First-principles data

| formula | symmetry | case | functional | remark | average DOS within approximately ±0.4 eV of the Fermi level [states/eV per atom] |
|---|---|---|---|---|---|
| Mo₃GeSi₅ | Fmm2, #42 | neutral missing molybdenum atom (next to 1 Ge and 9 Si), 27-atom cell | AM05 | doubtful: the average over energy may be far from the value at the Fermi level itself, and can even change the other way | 0.159 |
| Ga₆Al₂CaBa | C222, #21 | - | DFT-LDA | - | 0.287 |
| Ti₃LiS₆ | P-3m1, #164 | neutral lithium antisite on the sulfur site (site 3 of 3), 40-atom cell | GGA-PBEsol | - | 0.437 |
| Mg | R-3m, #166 | neutral vacancy (site 1 of 2), 27-atom cell | LAK | - | 0.401 |
| MoTaS₃Se | P3m1, #156 | - | PBE+D3(BJ) | - | 0.355 |
| CuLi₂S₂ | P-4m2, #115 | neutral missing sulfur atom, under -1.5% of biaxial strain in the (001) plane (on the ordered crystal's own axes), 30-atom cell | PBE+D3(BJ) | - | 0.421 |
| ordered Hf₀.₅Ti₀.₅N | P4/mmm, #123 | nitrogen-site oxygen (next to 4 Hf and 2 Ti), 1 in 16 | GGA-PBE | - | 0.416 |
| Al₂CuAg | R3m, #160 | copper-site gold, 25% Au | PBE+D3 | - | 0.318 |
| TiSnS2Te2 | P3m1 | Sb substituting for Sn, 1 in 4 | PBE+D3(BJ) | - | 0.515 |
| NbMoS2Se2 | P-6m2 | neutral Mo-on-Nb antisite, 24-atom cell | PBE+D3(BJ) | doubtful | 0.343 |
| ZnSiSb₂ | R3m, #160 | silicon-site germanium, 1 in 13 | GGA-PBE | - | 0.224 |
| Fe₄CaSrAs₄ | Cmmm, #65 | - | BLYP | - | 0.727 |
| ZrSc2Ru3P3 | Amm2 | - | GGA-PBE | - | 0.472 |
| ordered TiGa₀.₂₅Al₀.₇₅ | Cmmm, #65 | - | GGA-PBEsol | - | 0.843 |
| WN | P63mc | (10-10) surface, 10.1 Å film | GGA-PBE | - | 0.618 |
| SnSi₂Ge₃ | P3m1, #156 | tin-site bismuth, 1 in 4 | GGA-PBEsol | - | 0.170 |